r2SCAN+rVV10 predicts that AuCuRb4As2 (C2/m) has an electrons per atom (filled shells, Rb 4p) of 6.0, a band centre from the valence band top (filled shells, Rb 4p) of -12.28 eV, an electrons per atom (filled shells, Cu 3d) of 9.8, a band centre from the valence band top (filled shells, Cu 3d) of -1.94 eV, an electrons per atom (filled shells, Au 5d) of 9.7 and a band centre from the valence band top (filled shells, Au 5d) of -3.91 eV.

r2SCAN+U gives Cr3Fe2MgO8 (Cm) an elastic constant (C44) of 57.1 GPa, an elastic constant (C55) of 66.1 GPa, an elastic constant (C66) of 73.1 GPa, an elastic constant (C15) of -15.7 GPa, an elastic constant (C25) of 21.2 GPa and an elastic constant (C35) of 3.9 GPa.

DFT (r2SCAN) gives Ni8Sb (I4/mmm) a nearest neighbours (Ni–Ni) of 2.41 Å and a nearest neighbours (Ni–Sb) of 2.57 Å.

DFT (r2SCAN) gives PtPdNi2Ge2 (P4mm) a mean Bader charge (Ni) of -0.03 e, a mean Bader charge (Pd) of -0.14 e, a mean Bader charge (Pt) of -0.51 e and a mean Bader charge (Ge) of 0.36 e.